r²SCAN predicts that Nb on Si's site in Si2CN4 (Aea2) (remark: the spin is unsure) has a local moment on the Nb atom (charge -2, in its PAW sphere) of 0.69 μB.